compound; case; theory; remark; molecular adsorption energy (negative if bound) [eV]
amorphous TiO2 surface with 4.1 OH groups per nm² after chemisorption of Mo(CO)6 as Mo(CO)5* with elimination of CO; H2 adsorbed, cell footprint 1.46 nm²; ωB97M-V//r2SCAN+rVV10; "not checked against measurements; one patch of a glass that a learned potential made"; -0.08
Mo (110), bare; "MoO2Cl2 adsorbed on a full inhibitor layer of methanethiol (bound by MeSH → CH3S* + ½ H2; 7.8 per nm²), less one molecule per cell,, cell footprint 1.54 nm²"; optB88-vdW//r2SCAN+rVV10; "not checked against measurements; the inhibitors move aside, over an unknown barrier"; -2.20
amorphous Si3N4 film surface with NH2 and NH site densities of 4.3 and 4.3 nm⁻², respectively; iodoethane adsorbed, cell footprint 1.16 nm²; r2SCAN+rVV10; "not checked against measurements; one patch of a glass that a learned potential made; the slab has a lower form"; -0.60
Cu (111), bare; "tetrakis(ethylmethylamido)hafnium adsorbed on a full inhibitor layer of butylphosphonic acid (bound by BuPO3H2 → PC4H10O3* + ½ H2; 5.4 per nm²), less one molecule per cell,, cell footprint 1.48 nm²"; rev-vdW-DF2//r2SCAN+rVV10; "not checked against measurements; the reference layer relaxed to a lower form"; -0.54
W (110), bare; "bis(ethylbenzene)molybdenum adsorbed on a full inhibitor layer of (dimethylamino)trimethylsilane (bound by SiMe3(NMe2) → SiC5H14N* + ½ H2; 2.0 per nm²), less one molecule per cell,, cell footprint 1.48 nm²"; rev-vdW-DF2//r2SCAN+rVV10; "not checked against measurements; a structure isn't fully relaxed"; -1.96
Ru(0001) with O adatoms occupying 25% of the hcp hollow sites in a (2×2) array; bis(ethylcyclopentadienyl)ruthenium adsorbed, cell footprint 1.01 nm²; r2SCAN+rVV10; "not checked against measurements; crowded by its periodic images"; -1.51
methylated amorphous SiO2 with 2.8 Si-CH3/nm² and 1.4 OH/nm² (model of SiOCH); pinacolborane adsorbed, cell footprint 1.45 nm²; HSE06-D3(BJ)//r2SCAN+rVV10; "not checked against measurements; one patch of a glass that a learned potential made; the slab may have a lower form"; -0.82
OH-terminated amorphous HfO2 (6.7 OH nm⁻²); "tetrakis(dimethylamido)hafnium adsorbed on a full inhibitor layer of chlorotrimethylsilane (bound by SiMe3Cl + H* → SiC3H9* + HCl; 2.5 per nm²), less one molecule per cell,, cell footprint 1.19 nm²"; HSE06-D3(BJ)//r2SCAN+rVV10; "not checked against measurements; one patch of a glass that a learned potential made"; -1.29
amorphous Al2O3 with 7.2 OH per nm², carrying the product of MoF6 → MoF5* + F* (with one of the surface's O pulled off it and onto the Mo in the product's settled form, so that the unit has no bond to the surface); H2 adsorbed, cell footprint 1.11 nm²; ωB97M-V//r2SCAN+rVV10; "not checked against measurements; one patch of a glass that a learned potential made; the precursor's own reaction is doubtful; the slab has a lower form"; -0.12
wurtzite CoO(0001) with 5.7 bridging OH per nm² (a model of native cobalt oxide); HfCl4 adsorbed, cell footprint 1.40 nm²; r2SCAN+rVV10; "not checked against measurements; includes a rearrangement of the surface"; -3.05
TiN(111), with a full layer of NH in the places of the next N; bis(ethylcyclopentadienyl)ruthenium adsorbed, 0.93 nm² cell; r2SCAN+rVV10; not checked against measurements; -1.01